First-principles data

InAl2P3(010) slab (Cc, #9), 11.9-Å-thick slab by HSE06 => average nearest-neighbor distance 2.374 angstrom, vertical distance between the film's topmost and bottommost nuclei 10.26 angstrom, shortest interatomic contact 2.306 angstrom
CsBr2(100) slab (I4/mmm, #139), 12.2-Å-thick slab by HSE06 => average nearest-neighbor distance 2.935 angstrom, vertical distance between the film's topmost and bottommost nuclei 9.866 angstrom, shortest interatomic contact 2.384 angstrom
α-aluminum(001) slab, 6.0-Å-thick slab by r²SCAN => average nearest-neighbor distance 2.816 angstrom, vertical distance between the film's topmost and bottommost nuclei 3.975 angstrom, shortest interatomic contact 2.816 angstrom
DyVO4 (I41/a), (001) surface, 8.3 Å film by PBEsol => average nearest-neighbor distance 1.809 angstrom, vertical distance between the film's topmost and bottommost nuclei 7.335 angstrom, shortest interatomic contact 1.687 angstrom
In3GaPSb3 (Cm), (010) surface, 8.8 Å film by r²SCAN => average nearest-neighbor distance 2.597 angstrom, vertical distance between the film's topmost and bottommost nuclei 7.472 angstrom, shortest interatomic contact 2.320 angstrom
RbCuO2(100) slab (C2/c, #15), 15.9-Å-thick slab by r²SCAN => average nearest-neighbor distance 2.071 angstrom, vertical distance between the film's topmost and bottommost nuclei 14.84 angstrom, shortest interatomic contact 1.816 angstrom
Ba2SrGe6(100) slab (Immm, #71), 4.7-Å-thick slab by r²SCAN => average nearest-neighbor distance 2.609 angstrom, vertical distance between the film's topmost and bottommost nuclei 3.251 angstrom, shortest interatomic contact 2.345 angstrom
CaLaZnIn, (110) slab, around 8 angstroms thick, outermost calcium swapped out for barium by PBEsol => average nearest-neighbor distance 3.162 angstrom, vertical height h between the lowest and highest atoms 6.641 angstrom, separation between a replacement atom and the closest atom in the rest of the thin film 3.440 angstrom
Ta2W2C3Si (C2/m), (010) surface, 6.1 Å film by PBEsol => average nearest-neighbor distance 2.093 angstrom, vertical distance between the film's topmost and bottommost nuclei 5.648 angstrom, shortest interatomic contact 1.947 angstrom
C11b Ti2Pd(101) slab, 11.8-Å-thick slab by r²SCAN => average nearest-neighbor distance 2.677 angstrom, vertical distance between the film's topmost and bottommost nuclei 10.56 angstrom, shortest interatomic contact 2.653 angstrom
Pt2ZnGa2, (100) slab, slab thickness of about 14 Å, indexed in the ordered cell, Ga atoms nearest the surface replaced with Sn by PBEsol => average nearest-neighbor distance 2.540 angstrom, vertical height h between the lowest and highest atoms 13.29 angstrom, separation between a replacement atom and the closest atom in the rest of the thin film 2.774 angstrom
Zr2TiN(11-20) slab (P63/mmc, #194), 7.9-Å-thick slab by r²SCAN => average nearest-neighbor distance 2.332 angstrom, vertical distance between the film's topmost and bottommost nuclei 6.421 angstrom, shortest interatomic contact 2.091 angstrom